First-principles data

| Crystal | Symmetry | System | Theory | Remark | Work function φ [eV] | experimental value |
|---|---|---|---|---|---|---|
| intermetallic Re3Ru | Imm2, no. 44 | (100)-oriented surface, 5.5 Å thick | PBEsol | - | 4.8 | - |
| Co5Cu2 | Immm | (100) surface, 4.9 Å film | r²SCAN | - | 4.4 | - |
| intermetallic NiPt | I41/amd, no. 141 | (001)-oriented surface, 5.7 Å thick | PBEsol | - | 5.4 | - |
| intermetallic V3Cr4 | R3m, no. 160 | (11-20)-oriented surface, 6.1 Å thick | r²SCAN | - | 4.9 | - |
| Ga | - | (010) slab, ≈12 Å thick, Ga → In substitution at the outermost Ga sites | r²SCAN | doubtful | 4.0 | - |
| Y2BiTe (yttrium bismuth telluride) | R-3m, no. 166 | (11-20)-oriented surface, 6.6 Å thick | PBEsol | - | 3.5 | - |
| Y6AsN2S2 | C2/m, no. 12 | (110)-oriented surface, 10.6 Å thick | LDA | - | 3.0 | - |
| intermetallic Ti2AgAl3 | P3m1, no. 156 | (11-20)-oriented surface, 7.3 Å thick | HSE12s | - | 3.8 | - |
| AlB2P2As | I-4m2, no. 119 | (100)-oriented surface, 5.2 Å thick | PBEsol | doubtful: the cell's symmetry or starting geometry may have kept it from a lower structure | 5.2 | - |
| CaCu3 | R-3m | (11-20) surface, 4.1 Å film | MVS | - | 3.9 | - |
| intermetallic Co3Ni | Pm-3m, no. 221 | (111)-oriented surface, 6.0 Å thick | HSE06 | doubtful: the cells may be in different spin or electronic states, so their differences needn't come from the stated change | 4.8 | - |
| ordered Zr0.25Ti0.75Se2 | - | Al(Ti) in a sheet, substitution level 1/9 | r²SCAN | - | 5.9 | - |
| intermetallic Zr4AuGa | P4/mcc, no. 124 | (101)-oriented surface, 8.4 Å thick | r2SCAN+SOC | - | 3.7 | - |
| GaSb (gallium antimonide) | R-3m, no. 166 | (10-11)-oriented surface, 11.1 Å thick | TASK | - | 4.5 | GaSb (zincblende, F-43m): work function 4.76 eV |
| intermetallic Mg2ScSn3 | - | (100) slab, t_film ≈ 9 Å, surface ∥ parent {110}_tet, Cd replacing the outermost Mg | HISS | - | 4.2 | - |
| Ta2MoS5Se | - | V(Se)^{×} in a sheet, supercell of 36 atoms | HSE06 | doubtful | 5.8 | - |